Crystal, Symmetry, Theory, Theoretical E_gap [eV]
AgBO₂, "Cc, #9", GW (G0W0@r²SCAN), 3.4
CsBa(CO₃)₂, "C2/c, #15", HSE06, 0.0
LiBa₂UTe₅, "Cmc2₁, #36", HSE06, 0.4
LuCo(CO₃)₂, "R-3, #148", HSE06, 2.1